Calculated properties

When NaAg2F6 in P1 is calculated with HSE06, the total magnetic moment per atom is 0.11 μB per atom.
When antifluorite copper(I) sulfide is calculated with PBE, the total magnetic moment per atom is 0.00 μB per atom.
We ran r²SCAN+rVV10 on RbBiMgNiO6 in P312 and found that its total magnetic moment per atom is 0.00 μB per atom.
We ran r2SCAN on Sc5Pt2In4 in Pbam (remark: the magnetic order is undecided) and found that its total magnetic moment per atom is 0.03 μB per atom.
We ran HSEsol on LiCuO2 in P21/c and found that its total magnetic moment per atom is 0.00 μB per atom.
When Na2MnRuO4 in P2/m is calculated with r²SCAN+U (remark: the magnetic order is undecided), the total magnetic moment per atom is 0.00 μB per atom.
When cesium strontium iodide (CsSrI3) in Cmcm is calculated with PBE, the total magnetic moment per atom is 0.00 μB per atom.
We ran r2SCAN on YNpCN in P4/nmm and found that its total magnetic moment per atom is 0.00 μB per atom.
We ran r²SCAN+U on tetragonal double perovskite Sr2NiOsO6 and found that its total magnetic moment per atom is 0.40 μB per atom.
When Cs2FeO2F in C2221 is calculated with PBE, the total magnetic moment per atom is 0.00 μB per atom.
When Ni2CuGa in Fm-3m is calculated with r2SCAN, the total magnetic moment per atom is 0.00 μB per atom.
We ran PBE on Sr2LuTaO6 in P21/c and found that its total magnetic moment per atom is 0.00 μB per atom.